First-principles data

tetragonal IrCo2Al2Ga (No. 139) by DFT (LDA) (remark: doubtful: it includes the strain energy of another functional's geometry) -> energy of formation -0.6 eV/atom
tetragonal NiCoGa2 (No. 123) by RPA@PBEsol (remark: doubtful: it includes the strain energy of another functional's geometry) -> energy of formation -0.3 eV/atom